Simulation summary

Calculations on PtCoO₂ (01-12) covered by ScAl₃ (110) with r²SCAN+rVV10 yield an interfacial work of separation of 2.84 J/m2, a d_min (film–substrate) of 2.02 Å and a contact potential of -1.49 eV.